Within r2SCAN+rVV10, MgTi3S6 (space group P-3m1) is found to have a perceptual lightness L* of 62, an a* (CIELAB colour) of 4, a CIELAB b* of 1 and a colour coordinate C* (CIELAB) of 4.

HfMo6V5 (space group Immm, No. 71) was studied in r²SCAN, where its perceptual lightness L* equals 82, its a* (CIELAB colour) equals -2, its CIELAB b* equals 4 and its colour coordinate C* (CIELAB) equals 4.

Au3BaIn (space group Cmcm, No. 63) was studied in r²SCAN, where its perceptual lightness L* equals 86, its a* (CIELAB colour) equals -4, its CIELAB b* equals 11 and its colour coordinate C* (CIELAB) equals 12.

Within r²SCAN, BNiW (space group Pnma, No. 62) is found to have a perceptual lightness L* of 79, an a* (CIELAB colour) of 0.00, a CIELAB b* of 3 and a colour coordinate C* (CIELAB) of 3.

Within r²SCAN, AsIn3S2 (space group Immm, No. 71) is found to have a perceptual lightness L* of 57, an a* (CIELAB colour) of 7, a CIELAB b* of -16 and a colour coordinate C* (CIELAB) of 17.

Mg4Pt15Y (space group P4/mmm, No. 123) was studied in r²SCAN, where its perceptual lightness L* equals 83, its a* (CIELAB colour) equals -4, its CIELAB b* equals -1 and its colour coordinate C* (CIELAB) equals 4.

NiTaV (space group Imma, No. 74) was studied in r²SCAN, where its perceptual lightness L* equals 81, its a* (CIELAB colour) equals 0.00, its CIELAB b* equals 3 and its colour coordinate C* (CIELAB) equals 3.

Sc4NCl6 (space group Pbam) was studied in r²SCAN, where its perceptual lightness L* equals 64, its a* (CIELAB colour) equals -17, its CIELAB b* equals 32 and its colour coordinate C* (CIELAB) equals 36.

Within r²SCAN, IrLiY2 (space group Fm-3m, No. 225) is found to have a perceptual lightness L* of 67, an a* (CIELAB colour) of 5, a CIELAB b* of 5 and a colour coordinate C* (CIELAB) of 7.

Within r²SCAN, Ge3Pt2 (space group P63/mmc, No. 194) is found to have a perceptual lightness L* of 81, an a* (CIELAB colour) of 2, a CIELAB b* of -1 and a colour coordinate C* (CIELAB) of 2.

Within r²SCAN, As12Ru4Y (space group Im-3, No. 204) is found to have a perceptual lightness L* of 74, an a* (CIELAB colour) of 1, a CIELAB b* of -2 and a colour coordinate C* (CIELAB) of 2.

SbSe6Tl5 (space group C2/m, No. 12) was studied in r2SCAN+rVV10, where its perceptual lightness L* equals 75, its a* (CIELAB colour) equals -1, its CIELAB b* equals -2 and its colour coordinate C* (CIELAB) equals 2.

Cr2V2W3 (space group R-3m, No. 166) was studied in r²SCAN, where its perceptual lightness L* equals 81, its a* (CIELAB colour) equals 0.00, its CIELAB b* equals 1 and its colour coordinate C* (CIELAB) equals 2.

AuSi2Y2 (space group P4/mbm, No. 127) was studied in r²SCAN, where its perceptual lightness L* equals 75, its a* (CIELAB colour) equals -4, its CIELAB b* equals 1 and its colour coordinate C* (CIELAB) equals 4.

Within r2SCAN+rVV10, Bi5Sr (space group Cmmm, No. 65) is found to have a perceptual lightness L* of 88, an a* (CIELAB colour) of -1, a CIELAB b* of 0.00 and a colour coordinate C* (CIELAB) of 1.

Ag5Al2 (space group Immm, No. 71) was studied in r²SCAN, where its perceptual lightness L* equals 90, its a* (CIELAB colour) equals 0.00, its CIELAB b* equals 1 and its colour coordinate C* (CIELAB) equals 1.

Within r²SCAN, BaMg6Sn4 (space group P-6m2) is found to have a perceptual lightness L* of 82, an a* (CIELAB colour) of -3, a CIELAB b* of -3 and a colour coordinate C* (CIELAB) of 4.

Ag10BaCa (space group Pmmm, No. 47) was studied in r²SCAN, where its perceptual lightness L* equals 90, its a* (CIELAB colour) equals -1, its CIELAB b* equals 6 and its colour coordinate C* (CIELAB) equals 6.

CoFeY (space group Imma, No. 74) was studied in r²SCAN, where its perceptual lightness L* equals 80, its a* (CIELAB colour) equals 1, its CIELAB b* equals 2 and its colour coordinate C* (CIELAB) equals 2.

Within r²SCAN, AuBaSrZn (space group F-43m, No. 216) is found to have a perceptual lightness L* of 80, an a* (CIELAB colour) of -4, a CIELAB b* of 12 and a colour coordinate C* (CIELAB) of 13.

Within r²SCAN, CuGaZn3 (space group Cmcm, No. 63) is found to have a perceptual lightness L* of 88, an a* (CIELAB colour) of -1, a CIELAB b* of -4 and a colour coordinate C* (CIELAB) of 4.

Within r²SCAN, Al3Nb12Ta (space group Pmmm, No. 47) is found to have a perceptual lightness L* of 82, an a* (CIELAB colour) of 0.00, a CIELAB b* of 3 and a colour coordinate C* (CIELAB) of 3.

Within r²SCAN, CaGePd3 (space group P4mm, No. 99) is found to have a perceptual lightness L* of 82, an a* (CIELAB colour) of -3, a CIELAB b* of 6 and a colour coordinate C* (CIELAB) of 7.

Within r²SCAN, Ca2MgPt2 (space group Immm, No. 71) is found to have a perceptual lightness L* of 73, an a* (CIELAB colour) of 9, a CIELAB b* of 8 and a colour coordinate C* (CIELAB) of 13.

Cu4SiZn5 (space group C2/m, No. 12) was studied in r²SCAN, where its perceptual lightness L* equals 86, its a* (CIELAB colour) equals 1, its CIELAB b* equals 3 and its colour coordinate C* (CIELAB) equals 3.

LaRh2GaGe (space group I4mm) was studied in r²SCAN, where its perceptual lightness L* equals 73, its a* (CIELAB colour) equals 2, its CIELAB b* equals -3 and its colour coordinate C* (CIELAB) equals 4.

Within r²SCAN, ScPt4Al3 (space group R-3m) is found to have a perceptual lightness L* of 82, an a* (CIELAB colour) of 0.00, a CIELAB b* of 11 and a colour coordinate C* (CIELAB) of 11.

Within r²SCAN, CuGe3La2Rh2 (space group Amm2, No. 38) is found to have a perceptual lightness L* of 72, an a* (CIELAB colour) of 3, a CIELAB b* of -1 and a colour coordinate C* (CIELAB) of 3.

Within r²SCAN, PdCu2AgAu (space group C2/m) is found to have a perceptual lightness L* of 82, an a* (CIELAB colour) of 1, a CIELAB b* of 5 and a colour coordinate C* (CIELAB) of 6.

NiPtCu (space group P4/nmm) was studied in r²SCAN, where its perceptual lightness L* equals 85, its a* (CIELAB colour) equals 0.00, its CIELAB b* equals 4 and its colour coordinate C* (CIELAB) equals 4.

Within r²SCAN, Y6AuP2Se3 (space group C2/m) is found to have a perceptual lightness L* of 55, an a* (CIELAB colour) of 8, a CIELAB b* of -1 and a colour coordinate C* (CIELAB) of 8.

Rh2Sn7Sr3 (space group Cmmm, No. 65) was studied in r²SCAN, where its perceptual lightness L* equals 75, its a* (CIELAB colour) equals 4, its CIELAB b* equals 1 and its colour coordinate C* (CIELAB) equals 4.